Computed values

crystal; symmetry; case; method; result
Al2CuTi3; No. 10; -; GGA-PBEsol; bulk modulus K 126 GPa
Ge2Si3Sn3; No. 156; P = 1 GPa; r²SCAN; electronic density of states near the Fermi level (within about 0.2 eV) 0.147 states/eV per atom